Compound  Space group  System  Theory  Remark  Net spin on the atom (in its Voronoi cell) [electrons]
diamond cubic silicon  Fd-3m  Cr_{i}–Al_{Si}, charge +1, spin 2, about Cs symmetry, nucleus: Si with 3 Si at 2.34 to 2.39 Å, 1 Al at 2.47 Å and 1 Cr at 2.75 Å, 2.75 Å from the atom with the most spin  r²SCAN on HSE06 geometries  -  0.065
4H-silicon carbide  -  V_{Si}–V_{C}, 4H polytype, charge -3, spin 1/2, on the hexagonal site of C and the quasi-cubic site of Si, about Cs symmetry, nucleus: Si with 4 C at 1.87 to 1.90 Å, 6.2 Å from the atom with the most spin, mean of 2 alike  r²SCAN on HSE06 geometries  -  0.011
HfO2  Pca21  C on O's site next to a vacancy of O, charge -1, spin 1/2, on the O site with 3 Hf at a mean 2.10 Å and the O site with 4 Hf at a mean 2.18 Å, about C1 symmetry, nucleus: C with 4 Hf at 2.08 to 2.17 Å, part of the defect, 4.42 Å from the atom with the most spin  r²SCAN on HSE06 geometries  this charge is never the stable one; the electron may be partly the host's own  0.069